Calculated properties

- AuPd (space group P2/m): DFT-r2SCAN CIE 1976 lightness 80, a* 1, CIELAB b* (+ yellow, − blue) 5, C* value in CIELAB color space 5